crystal & space group & case & theory & remark & result \\
\hline
diamond cubic Si & Fd-3m & In on Si's site, with the pure elements as reservoirs & rev-vdW-DF2 with HSE06 band edges & not checked against measurements & defect formation enthalpy with the Fermi energy at midgap 1.57 eV; lowest-formation-energy charge state at midgap -1 e \\
zinc telluride (ZnTe) & No. 216 & Hf replacing Zn (HfZn), with the pure elements as reservoirs & DFT-HSE06 & a hybrid suits this metal reservoir poorly; not checked against measurements & defect formation enthalpy with the Fermi energy at midgap 1.65 eV; lowest-formation-energy charge state at midgap 1 e; energy of formation for net charge +2 with the electron chemical potential at the VBM -0.47 eV; energy of formation for net charge +1 with the electron chemical potential at the VBM 0.48 eV; energy of formation for net charge 0 with the electron chemical potential at the VBM 2.16 eV; energy of formation for net charge -1 with the electron chemical potential at the VBM 4.31 eV \\
B-niobium pentoxide & - & P replacing O (PO), on the 4e site with 2 Nb neighbours at a mean 1.93 Å, with the pure elements as reservoirs & DFT-HSE06 & a lower state may be missing; an unsure finite-size correction; not checked against measurements & defect formation enthalpy with the Fermi energy at midgap -2.70 eV; lowest-formation-energy charge state at midgap 7 e; energy of formation for net charge +7 with the electron chemical potential at the VBM -17.30 eV \\
ZrO2 & Pca21 & P on O's site, on the 4a site with 3 Zr + 1 O neighbours at a mean 2.23 Å, with the pure elements as reservoirs & rev-vdW-DF2 with HSE06 band edges & not checked against measurements & defect formation enthalpy with the Fermi energy at midgap 7.48 eV; lowest-formation-energy charge state at midgap 1 e \\
alpha-alumina & No. 167 & Ag replacing Al (AgAl), with the pure elements as reservoirs & r2SCAN with HSE06 band edges & not checked against measurements & defect formation enthalpy with the Fermi energy at midgap 9.21 eV; lowest-formation-energy charge state at midgap -2 e \\
zinc-blende GaAs & F-43m & Ag on Ga's site, with the pure elements as reservoirs & DFT-HSE06 & not checked against measurements & defect formation enthalpy with the Fermi energy at midgap 2.40 eV; lowest-formation-energy charge state at midgap -1 e; energy of formation for net charge 0 with the electron chemical potential at the VBM 2.76 eV; energy of formation for net charge -1 with the electron chemical potential at the VBM 3.07 eV; energy of formation for net charge -2 with the electron chemical potential at the VBM 3.80 eV \\
4H-silicon carbide & - & Sr replacing C (SrC), on the 2a site with 4 Si neighbours at a mean 1.89 Å, with the pure elements as reservoirs & DFT-HSE06 & a lower state may be missing; not checked against measurements & defect formation enthalpy with the Fermi energy at midgap 10.96 eV; lowest-formation-energy charge state at midgap 2 e; energy of formation for net charge +2 with the electron chemical potential at the VBM 7.82 eV; energy of formation for net charge +1 with the electron chemical potential at the VBM 9.78 eV \\
rhombohedral barium titanate & - & C replacing O (CO), with the pure elements as reservoirs & r2SCAN with HSE06 band edges & an unsure finite-size correction; not checked against measurements & defect formation enthalpy with the Fermi energy at midgap 4.81 eV; lowest-formation-energy charge state at midgap 6 e \\
cubic indium arsenide & No. 216 & Au replacing In (AuIn), with the pure elements as reservoirs & rev-vdW-DF2 with HSE06 band edges & not checked against measurements & defect formation enthalpy with the Fermi energy at midgap 2.03 eV; lowest-formation-energy charge state at midgap 0.00 e \\
HfSiO4 & I41/amd & B on Si's site, with the pure elements as reservoirs & r2SCAN with HSE06 band edges & not checked against measurements & defect formation enthalpy with the Fermi energy at midgap 2.00 eV; lowest-formation-energy charge state at midgap -1 e \\
ordered PbZr$_{0.5}$Ti$_{0.5}$O$_3$ & No. 160 & vanadium replacing Zr, with the pure elements as reservoirs & rev-vdW-DF2 with HSE06 band edges & not checked against measurements & defect formation enthalpy with the Fermi energy at midgap 2.64 eV; lowest-formation-energy charge state at midgap 1 e \\
α-AlF3 & R-3c & C on Al's site, with the pure elements as reservoirs & rev-vdW-DF2 with HSE06 band edges & not checked against measurements & defect formation enthalpy with the Fermi energy at midgap 12.93 eV; lowest-formation-energy charge state at midgap 1 e \\
cubic indium phosphide & No. 216 & S replacing P (SP), with the pure elements as reservoirs & DFT-HSE06 & not checked against measurements & defect formation enthalpy with the Fermi energy at midgap -0.71 eV; lowest-formation-energy charge state at midgap 1 e; energy of formation for net charge +1 with the electron chemical potential at the VBM -1.42 eV \\
ordered InAs$_{0.25}$P$_{0.75}$ & No. 215 & Zn at an interstitial site (Zn$_{\mathrm{i}}$), an ordered alloy, with the pure elements as reservoirs & rev-vdW-DF2 with HSE06 band edges & a lower state may be missing; not checked against measurements & defect formation enthalpy with the Fermi energy at midgap 1.20 eV; lowest-formation-energy charge state at midgap 2 e \\
cubic yttrium oxide & - & Pb replacing Y (PbY), on the 8a site with 6 O neighbours at a mean 2.28 Å, with the pure elements as reservoirs & DFT-HSE06 & a hybrid suits this metal reservoir poorly; not checked against measurements & defect formation enthalpy with the Fermi energy at midgap 7.52 eV; lowest-formation-energy charge state at midgap -1 e; energy of formation for net charge +1 with the electron chemical potential at the VBM 5.15 eV; energy of formation for net charge -1 with the electron chemical potential at the VBM 10.35 eV; energy of formation for net charge -2 with the electron chemical potential at the VBM 15.73 eV; energy of formation for net charge -3 with the electron chemical potential at the VBM 21.27 eV \\
zinc blende cadmium sulfide & - & Na replacing Cd (NaCd), with the pure elements as reservoirs & rev-vdW-DF2 with HSE06 band edges & not checked against measurements & defect formation enthalpy with the Fermi energy at midgap 0.29 eV; lowest-formation-energy charge state at midgap -1 e \\